Computed values

transition-state theory on r2SCAN+rVV10 gives tetrakis(dimethylamido)hafnium adsorbed on a full inhibitor layer of (dimethylamino)trimethylsilane (bound by SiMe3(NMe2) + H* → SiC3H9* + C2H7N; 3.1 per nm²) on monoclinic HfO2(-111) hydroxylated to 2.3 OH/nm² at terminal sites and 2.3 OH/nm² at bridging sites (1.31 nm² slab cell, gas phase at 10 Pa) (remark: not checked against measurements; with estimated vibrations) a log10 of the equilibrium fractional coverage of the molecular (non-dissociated) precursor state at 250 °C, ignoring its reactions of -9.7. transition-state theory on rev-vdW-DF2//r2SCAN+rVV10 predicts that the reaction O-H* + Cu(dmap)2 → O-Cu(dmap)* + Hdmap (Cu(dmap)2 = bis(1-dimethylamino-2-propoxo)copper) at a full inhibitor layer of (dimethylamino)trimethylsilane (bound by SiMe3(NMe2) + H* → SiC3H9* + C2H7N; 2.8 per nm²) on amorphous SiO2 surface bearing 4.1 OH groups per nm² (1.45 nm² slab cell, gas phase at 10 Pa) (remark: not checked against measurements; crowded by its periodic images; one patch of a glass that a learned potential made; the slab has a lower form; with estimated vibrations) has a lg(r_net / s⁻¹) per site, competing pathways excluded, T = 150 °C of -22.9, a lg(r_net / s⁻¹) per site, competing pathways excluded, T = 250 °C of -19.5 and a lg(r_net / s⁻¹) per site, competing pathways excluded, T = 350 °C of -17.2.